DFT results

1. cyclo[C(CHCH)CCHCHCH]_ad + O_ad → cyclo[C(CCH)CCHCHCH]_ad + OH_ad on the (211) surface of Rh: r2SCAN+rVV10//rev-vdW-DF2 (remark: not checked against measurements; the slab's lower magnetic state isn't used) reaction energy (each species adsorbed separately) -0.45 eV